Simulation summary

crystal	space group	method	mean electron effective mass [m_e]
monoclinic barium metaniobate	No. 12	r2SCAN+D3(BJ)	1.10